Calculated properties

compound  system  theory  remark  d(B–N) of the new bond in the product [Å]
otherwise H-covered AlN(0001)  reaction B(C2H5)3(g) + NH2* → NH(B(C2H5)2)* + C2H6(g) (exchange with a surface group; the two bonds swap partners) at a surface Al atom, H on three top atoms in four, a neighbouring Al bears H, 1.00 nm² cell  r²SCAN+rVV10  the surface rearranged as it relaxed  1.40